First-principles data

At the DFT (PBEsol) level, Br3 Rb1 V1 (space group P6_3/mmc, no. 194) shows a net magnetic moment of 0.60 μB per atom.
According to DFT (r2SCAN), a neutral vacant F site (site 1 of 2) in Au1 Ba2 F2 Te2 (space group P-4m2, no. 115) (supercell of 28 atoms) has a density of states within about 0.4 eV of the Fermi level of 0.418 states/eV per atom.
According to DFT (PBEsol), a Ru atom occupying an Ir lattice site in Al1 Cu1 Ir1 Mg1 (space group F-43m, no. 216) (site fraction 1/8) (remark: doubtful) has a density of states within about 0.4 eV of the Fermi level of 0.371 states/eV per atom.
According to DFT (r2SCAN), the (100) facet of Fe1 Hf4 (space group I4/m, no. 87) (film 3.8 angstroms in thickness) has a net magnetic moment of 0.29 μB per atom.
At the DFT-LDA level, the (010) facet of Sn5 Sr1 (space group Immm, no. 71) (film 6.9 angstroms in thickness) (remark: doubtful: the k-mesh, or the interpolation on it, may be too coarse) shows a work function of 4.11 eV.
At the PET-OMat-S (machine-learned potential) level, a neutral Cu-on-Ag antisite in Ag6Cu (space group R-3) (28-atom cell, Cu-rich) shows a formation energy of 0.34 eV.
At the r2SCAN+SOC level, In3 La12 Mg1 (space group P4/mmm, no. 123) shows a formation energy of -0.30 eV per atom.
According to hybrid DFT (HSE06), the (11-20) facet of Ba1 Ge1 Pt1 Sr1 (space group R3m, no. 160) (film 4.4 angstroms in thickness) has a work function of 2.75 eV.
At the r2SCAN+SOC level, a neutral native Sb interstitial in La1 Rh1 Sb2 (space group C2/m, no. 12) (32-atom cell, chemical potentials of the pure elements) (remark: doubtful: it includes the strain energy of another functional's geometry) shows a formation energy of 1.82 eV.
At the WC level, Bi1 La3 O12 Pb2 Sn2 (space group R3, no. 146) (remark: doubtful: it includes the strain energy of another functional's geometry) shows an energy of mixing from SnBi2PbO6 and SnLa2PbO6 in the R3 structure of -3.444 meV/atom.
At the hybrid DFT (HSE06) level, a Br atom occupying an O lattice site (5-fold site) in high-temperature hexagonal barium aluminate (4.17% Br-doped) shows a lattice constant a of 5.271 Å, a lattice constant c of 9.080 Å, a mean distance from the doped site to its 2 nearest neighbours of 2.665 Å and a change in volume per atom of 4.674 %.
According to DFT (PBEsol), a neutral vacant O site (site 4 of 4) in Ba1 O9 Sr2 Ti3 (space group P4/mmm, no. 123) (supercell of 30 atoms) (remark: doubtful: the moment doesn't fit the electron count, so bands are partly filled on this k-mesh) has a net spin moment of the cell of 1.142 μB and a largest spin moment on one atom of 0.111 μB.
At the DFT (r2SCAN) level, Pt12AuSb3 (space group P4/mmm) shows a density of states within about 0.4 eV of the Fermi level of 0.497 states/eV per atom.
At the hybrid DFT (HSE06) level, a Cd atom occupying an In lattice site in As1 Ga1 In1 Sb1 (space group P3m1, no. 156) (site fraction 1/9) shows a theoretical widest gap near the Fermi level of 0.450 eV and a theoretical gap between filled and empty levels of 0.000 eV.
According to DFT (PBEsol), the (10-10) facet of As2 Cs5 Cu1 (space group R-3m, no. 166) (film 8.8 angstroms in thickness) has a work function of 1.52 eV.
At the DFT (r2SCAN) level, the (100) facet of Ga1 Ir2 Si1 Y1 (space group P4/nmm, no. 129) (film 4.1 angstroms in thickness) (remark: doubtful) shows a density of states within about 0.2 eV of the Fermi level of 0.335 states/eV per atom.
According to OFR2, a Sn atom occupying a Ga lattice site (site 2 of 3) in Au1 Ca2 Ga4 Pd3 (space group C222, no. 21) (site fraction 1/12) (remark: doubtful: it includes the strain energy of another functional's geometry) has a substitution energy of 0.21 eV.
According to MACE-MPA-0 (machine-learned potential), Fe1 Ga3 N4 (space group P-43m, no. 215) (remark: not the ground state) has a transverse speed of sound in a polycrystal of 3.624 km/s and an elastic Debye temperature of 527.8 K.
At the MS-PBEl level, the (100) facet of ordered GaAs0.6Sb0.4 (space group I-4m2, no. 119) (film 6.2 angstroms in thickness) (remark: doubtful: it includes the strain energy of another functional's geometry) shows a surface energy of 0.56 J/m².
According to DFT (PBEsol), the (001) facet of Ge1 Nb1 Pt1 (space group Pnma, no. 62) (film 15.0 angstroms in thickness) has a work function of 4.53 eV.
At the PET-OMAD-S (machine-learned potential) level, a neutral Bi antisite on the Ag site (site 2 of 3) in Ag3 Bi8 Ca4 (space group P-4m2, no. 115) (30-atom cell, chemical potentials of the pure elements) shows a formation energy of 0.58 eV.
According to TASK, a neutral P antisite on the Br site in Br1 P1 Zn2 (space group I-42d, no. 122) (supercell of 32 atoms) (remark: doubtful: the moment doesn't fit the electron count, so bands are partly filled on this k-mesh) has a net spin moment of the cell of 0.667 μB and a largest spin moment on one atom of 0.091 μB.
At the DFT-LDA level, Al2 Pt1 Sr1 (space group R-3m, no. 166) (remark: doubtful: it includes the strain energy of another functional's geometry) shows a formation energy of -0.72 eV per atom.
At the r2SCAN+SOC level, the (100) facet of Mo1 Pd2 (space group Cmcm, no. 63) (film 16.4 angstroms in thickness) shows a work function of 4.97 eV.
At the HSEsol level, the (11-20) facet of Ca1 Hg2 (space group P6/mmm, no. 191) (film 7.3 angstroms in thickness) shows a theoretical band gap of 0.00 eV.
At the SevenNet-l3i5 (machine-learned potential) level, the (11-20) facet of As2 Hf1 Mg1 (space group R-3m, no. 166) (film 7.6 angstroms in thickness) shows a surface energy of 0.88 J/m².
According to Stillinger-Weber (force field), the (010) facet of Cd4 Hg1 S3 Se2 (space group Imm2, no. 44) (film 10.5 angstroms in thickness) has a surface energy of 0.81 J/m².
According to PET-OMAD-S (machine-learned potential), Re3 S3 Se2 Te1 (space group Cm, no. 8) (remark: doubtful: it includes the strain energy of another functional's geometry) has a formation energy of -0.21 eV per atom.
At the MACE-MPA-0 (machine-learned potential) level, a neutral vacant In site (site 4 of 6) in As3 In6 P2 Sb1 (space group P3m1, no. 156) (36-atom cell, chemical potentials of the pure elements) shows a formation energy of -0.12 eV.
At the DFT (PBEsol) level, the (110) facet of Cr1 Rh1 (space group P4/mmm, no. 123) (film 7.4 angstroms in thickness) (remark: doubtful) shows a net magnetic moment of 0.39 μB per atom.
According to hybrid DFT (HSE06), a Ge atom occupying a Cu lattice site in B1 Cu1 S2 (space group I-42d, no. 122) (site fraction 1/8) (remark: doubtful) has a net spin moment of the cell of 0.500 μB and a largest spin moment on one atom of 0.122 μB.
At the DFT (r2SCAN) level, a Ni atom occupying a Zn lattice site in zinc metagermanate ilmenite (site fraction 1/8) shows a lattice constant a of 4.961 Å, a lattice constant c of 13.83 Å, a mean distance from the doped site to its 3 nearest neighbours of 2.030 Å and a change in volume per atom of -0.376 %.